Formula  Space group  System  Method  Electronic density of states near the Fermi level (within about 0.4 eV) [states/eV per atom]
Ba<sub>9</sub>In<sub>4</sub>  No. 2  -  BEEF-vdW  1.198
CuMgO2  Cmme, No. 67  neutral Mg monovacancy, cell size N_atoms = 32  DFT-HSE06  0.164
HfTiNi  No. 62  -  TASK  0.709
W<sub>3</sub>Pt  No. 223  -  TPSS  0.884